Calculated properties

## V_OH defect (one H inside an O vacancy) in a-In-Ga-Zn-O with In:Ga:Zn = 3:2:1, N = 3 sites, environment 3 In + 1 Ga, mean
HSE results
remark: a learned potential made the glass; not checked against measurements; in r2SCAN it would probably ionise first at some sites
lowest single-hop barrier (charge +1, from H on metal to a hydroxyl): 1.22 eV

## F interstitial defect in amorphous InGaZnO4, mean over 3 sites with 1 In + 3 Zn around the defect's anion
HSE results
remark: a learned potential made the glass; not checked against measurements; a lower hop is often missed; one hop doesn't show how mobile it is
lowest single-hop barrier (charge -1, F moves to another place): 1.54 eV